Computed values

crystal; symmetry; method; result
CuI2O2Sr2; I4/mmm; r2SCAN+rVV10; electron effective mass in the ab plane 0.75 m_0
F6HgMn; R-3; r2SCAN+U; "electron effective mass in the ab plane 2.4 m_0; electron effective mass along the c axis 1.5 m_0"
B2BaO6Ru; R-3; r2SCAN; electron effective mass in the ab plane 3.2 m_0
CsAsF6; R-3; r2SCAN; "electron effective mass in the ab plane 0.87 m_0; electron effective mass along the c axis 1.1 m_0"